DFT results

| compound | symmetry | case | theory | remark | result |
|---|---|---|---|---|---|
| BaRuIrAs2 | I-4m2 | (100) facet, 8.2 Å slab | PET-MAD-S 1.6 (machine-learned potential) | - | E_surf 1.22 J m-2 |
| CoPt4Ni | P4/mmm | (110) facet, 7.7 Å slab | HSE | doubtful | work function 5.01 eV |
| BaSrGa2Al2 | P4mm | - | HSE | - | mean density of states in a window of roughly ±0.4 eV centred on E_F 0.228 states/eV per atom |
| Pt2CuAl2 | P4/mbm | - | r2SCAN+rVV10 | - | mean density of states in a window of roughly ±0.4 eV centred on E_F 0.224 states/eV per atom |
| Rb2NiBr5 | I4mm | (100) facet, 7.4 Å slab | r²SCAN | - | highest spin moment of any atom 0.903 μ_B |
| Y6Rh5Cu | Cmmm | (010) surface, 21.5 Å film | r²SCAN | - | mean nearest-neighbor separation 2.906 Å; slab thickness between the outermost nuclei 19.53 Å; shortest interatomic distance 2.771 Å |
| B2 PtAl | Pm-3m | (110) facet, 10.8 Å slab | vdW-DF-cx | doubtful: it includes the strain energy of another functional's geometry | E_surf 1.34 J m-2 |
| YPo | Fm-3m | Bi substituting for Po, doped with 12.5% bismuth | BEEF-vdW | - | mean density of states in a window of roughly ±0.4 eV centred on E_F 0.662 states/eV per atom |
| potassium carbodiimide (K2CN2) | C2/m | - | HISS | - | calculated E_g 5.08 eV |
| Fe2Co2Ge | R-3m | (0001) surface, 12.4 Å film | r2SCAN+rVV10 | - | mean density of states in a window of roughly ±0.2 eV centred on E_F 0.430 states/eV per atom; spin polarisation in the vicinity of the Fermi level -20.44 %; highest spin moment of any atom 3.152 μ_B |
| IrRhNiAl3 | P3m1 | Si substituting for Al (next to 3 Ir, 2 Ni and 3 Rh), 1 in 18 | HSE | - | mean density of states in a window of roughly ±0.4 eV centred on E_F 0.387 states/eV per atom |
| SnF3 | Fm-3m | (001) facet, 13.0 Å slab | LDA | - | VBM depth below vacuum 8.12 eV |